First-principles data

| Formula | Case | Method | Remark | Result |
|---|---|---|---|---|
| alpha-cristobalite SiO2 (101) surface carrying 4.9 × 10¹⁴ single silanols/cm² | band of the O-H stretch of hydrogen-bonded OH bonded to Si (the 2nd highest in wavenumber of 3 such; one mode per cell) at the reacting site after the step O-SiMe3* + Sn(NMe2)4 → O-Sn(NMe2)3* + SiMe3(NMe2) (earlier: SiMe3(NMe2) binds at O-H and loses NMe2 as HNMe2), cell area 1.6 nm² | rev-vdW-DF2 | not checked against measurements; the product may have lower forms | infrared intensity (per cell, field normal to the surface) 290 km/mol |
| β-Si3N4(0001) with 6.0 NH2 and 6.0 NH per nm² | band of the bend of NH bonded to two Si (the lower in wavenumber of 2 such; one mode per cell) at the reacting site after the step N-H* + SiHCl3 → N-SiHCl2* + HCl, 1.5 nm² cell | PBEsol | not checked against measurements; the product may have lower forms | infrared intensity (per cell, field normal to the surface) 1.3 km/mol |
| amorphous InGaZnO4 with a surface OH density of 6.9 nm⁻² | band of the Hf-O stretch of OH bonded to Ga and Hf (one mode per cell) at the reacting site after the step O-HfCl3* + H2O → O-HfCl2(OH)* + HCl (earlier: HfCl4 binds at O-H and loses Cl as HCl), cell area 1.2 nm² | PBEsol | not checked against measurements; one small patch, and a learned potential made the glass; other bonds also changed, which the equation doesn't show; the product may have lower forms; rough, from few k-points | infrared intensity (per cell, summed over both in-plane directions) 220 km/mol |